non-crystalline In-Ga oxide of metal composition In:Ga = 3:1, H atom (of a hydroxyl; nearest O at 0.969 and 2.38 Å; its O has Ga at 1.92 Å (which has 4 O), Ga at 2.22 Å (5 O), In at 2.47 Å (4 O)) at interstitial H (charge -1; as a hydroxyl; nearest metals Ga at 2.4 Å, Ga at 2.5 Å, In at 2.7 Å, Ga at 2.8 Å and In at 3.0 Å)
functional: HSE06 on r2SCAN geometries
remark: such values missed their lab check, which had only other elements; a learned potential made the glass; it may ionize in a larger cell; metals trap two of the electrons, and in HSE06 such forms are almost never as stable as charge +1; includes a lasting rearrangement of the glass
²H quadrupole coupling constant C_Q: 0.296 MHz
quadrupole asymmetry parameter η: 0.01

Σ21 (541)[-111] symmetric tilt grain boundary in CsCl-type NiAl
functional: DFT (PBEsol)
remark: not checked against measurements
grain boundary formation energy: 1.167 J m⁻²

Cu (Fm$\bar{3}$m), Mn solute atom at the (111) surface, unreconstructed, with the B step (close-packed, with a triangular microfacet), on the vicinal (332) surface with terraces 11.7 Å wide, one Mn per 7.6 Å of step, with Mn in place of a step-edge Cu atom
functional: DFT (PBEsol)
height relative to the unrelaxed step edge: -0.02 Å
lateral offset from the unrelaxed step edge toward the lower terrace: 0.00 Å
shortest manganese-copper distance: 2.53 Å

baddeleyite (ZrO$_{2}$), C substitutional on O next to an Al substitutional on Zr (C$_{O}$–Al$_{Zr}$), charge +3, at a 3-fold site of O, C1 symmetry, atom: the defect's Al, with 4 O and 1 C as neighbours
functional: r2SCAN meta-GGA
highest local vibrational mode (LVM) frequency with only this atom allowed to move: 569 cm⁻¹
second-highest vibrational wavenumber from the single-atom partial Hessian (all other atoms frozen): 450 cm⁻¹
ν̃_E (softest axis, all other atoms fixed): 398 cm⁻¹

Si(001)-2×1 surface without adsorbates, band of the antisymmetric Si-Cl stretch of Cl bonded to Si (one mode per cell) at the reacting site after the step SiH2Cl2(g) → SiHCl2* + H* (at the two atoms of one dimer (bare Si and bare Ge)), 2.4 nm² cell
functional: rev-vdW-DF2
remark: the product may have lower forms
avg. bond length (stretching bonds): 2.069 Å

amorphous InGaZnO4, In atom (with a share of the trapped electrons; neighbours O at 2.10, 2.13, 2.15 and 2.20 Å; nearest metal Ga at 2.97 Å; 3.29 Å from the defect) at interstitial H (charge -1; as a hydroxyl; nearest metals Zn at 2.4 Å, Ga at 2.4 Å, Zn at 2.7 Å, In at 3.1 Å and In at 3.3 Å)
functional: LAK ΔSCF on r2SCAN geometries
remark: not checked against measurements; a learned potential made the glass; metals trap two of the electrons, and in HSE06 such forms are almost never as stable as charge +1; includes a lasting rearrangement of the glass; without the cell's charged background, about 0.2 eV higher per unit of positive charge
XPS chemical shift ΔE$_{b}$ of the In 3d level relative to its mean in the defect-free film: -0.32 eV

the gas-phase reaction In(NEtMe) → In + NEtMe
functional: a collision-limit estimate on PBE0-D3(BJ)
remark: not checked against measurements; spin-orbit coupling is treated only roughly
upper bound on log10(k∞/s⁻¹) at 200 °C: -9.0
upper bound on log10(k∞/s⁻¹) at 300 °C: -4.6
upper bound on log10(k∞/s⁻¹) at 400 °C: -1.5

4H-SiC(000$\bar{1}$):H surface, reaction SiH3(g) + H* → SiH4(g) (abstraction by a radical) at a surface C atom, 0.98 nm² cell
functional: rev-vdW-DF2//r2SCAN+rVV10
remark: r2SCAN+rVV10 missed its lab check on barriers
ΔE‡ relative to the adsorbed reactants: 0.48 eV
ΔE‡ relative to separated reactants: 0.29 eV
transition-state energy relative to the adsorbed products: 0.05 eV
overall kinetic barrier (largest E$_{later}$ − E$_{earlier}$ over all pairs of states, counting desorption): 0.61 eV